With r2SCAN, we obtain for Sr₂Pd₂Ga (#15) a volume-normalised absorption cross-section of a small spherical particle in water over 400–700 nm of 29 μm²/μm³ and a volume-normalised absorption cross-section of a small spherical particle in water over 700–1350 nm of 4.7 μm²/μm³.
With r2SCAN, we obtain for Sc₃Ir₄In (#166) a volume-normalised absorption cross-section of a small spherical particle in water over 400–700 nm of 19 μm²/μm³ and a volume-normalised absorption cross-section of a small spherical particle in water over 700–1350 nm of 4.5 μm²/μm³.
With r2SCAN, we obtain for Y₃Pt₇Ga₄ (#12) a volume-normalised absorption cross-section of a small spherical particle in water over 400–700 nm of 15 μm²/μm³ and a volume-normalised absorption cross-section of a small spherical particle in water over 700–1350 nm of 5.6 μm²/μm³.
With r2SCAN, we obtain for Zr₂AgIn₂ (#12) a volume-normalised absorption cross-section of a small spherical particle in water over 400–700 nm of 13 μm²/μm³ and a volume-normalised absorption cross-section of a small spherical particle in water over 700–1350 nm of 5.0 μm²/μm³.
With r2SCAN, we obtain for Ba2AlSi (Amm2) a volume-normalised absorption cross-section of a small spherical particle in water over 400–700 nm of 15 μm²/μm³ and a volume-normalised absorption cross-section of a small spherical particle in water over 700–1350 nm of 4.9 μm²/μm³.
Calculations on La₃NiPt₂ZnSn₂ (#38) with r2SCAN yield a volume-normalised absorption cross-section of a small spherical particle in water over 400–700 nm of 16 μm²/μm³ and a volume-normalised absorption cross-section of a small spherical particle in water over 700–1350 nm of 4.6 μm²/μm³.
Calculations on TaW2 (Fmmm) with r2SCAN yield a volume-normalised absorption cross-section of a small spherical particle in water over 400–700 nm of 12 μm²/μm³ and a volume-normalised absorption cross-section of a small spherical particle in water over 700–1350 nm of 4.5 μm²/μm³.
With r2SCAN, we obtain for BaMgCu (#189) a volume-normalised absorption cross-section of a small spherical particle in water over 400–700 nm of 32 μm²/μm³ and a volume-normalised absorption cross-section of a small spherical particle in water over 700–1350 nm of 6.2 μm²/μm³.
Calculations on Sr₅Al₉ (#166) with r2SCAN yield a volume-normalised absorption cross-section of a small spherical particle in water over 400–700 nm of 15 μm²/μm³ and a volume-normalised absorption cross-section of a small spherical particle in water over 700–1350 nm of 5.7 μm²/μm³.
With r2SCAN, we obtain for ordered ScMg₀.₅Zn₂.₅ (#38) a volume-normalised absorption cross-section of a small spherical particle in water over 400–700 nm of 19 μm²/μm³ and a volume-normalised absorption cross-section of a small spherical particle in water over 700–1350 nm of 5.2 μm²/μm³.
Calculations on UPuFeRu (#216) with r2SCAN yield a volume-normalised absorption cross-section of a small spherical particle in water over 400–700 nm of 8.0 μm²/μm³ and a volume-normalised absorption cross-section of a small spherical particle in water over 700–1350 nm of 2.1 μm²/μm³.
With r2SCAN, we obtain for Mg₂Pd₂CuZn₅ (#127) a volume-normalised absorption cross-section of a small spherical particle in water over 400–700 nm of 18 μm²/μm³ and a volume-normalised absorption cross-section of a small spherical particle in water over 700–1350 nm of 2.0 μm²/μm³.
With r2SCAN, we obtain for Hf₅Al₃C (#193) a volume-normalised absorption cross-section of a small spherical particle in water over 400–700 nm of 17 μm²/μm³ and a volume-normalised absorption cross-section of a small spherical particle in water over 700–1350 nm of 5.3 μm²/μm³.
With r2SCAN, we obtain for CaLaY2S4 (P2/m) a volume-normalised absorption cross-section of a small spherical particle in water over 400–700 nm of 47 μm²/μm³ and a volume-normalised absorption cross-section of a small spherical particle in water over 700–1350 nm of 11 μm²/μm³.
Calculations on Tb₃Ir₂Ge₃ (#63) with r2SCAN yield a volume-normalised absorption cross-section of a small spherical particle in water over 400–700 nm of 14 μm²/μm³ and a volume-normalised absorption cross-section of a small spherical particle in water over 700–1350 nm of 6.6 μm²/μm³.
Calculations on La₆CoIr₂Pt (#146) with r2SCAN yield a volume-normalised absorption cross-section of a small spherical particle in water over 400–700 nm of 16 μm²/μm³ and a volume-normalised absorption cross-section of a small spherical particle in water over 700–1350 nm of 5.7 μm²/μm³.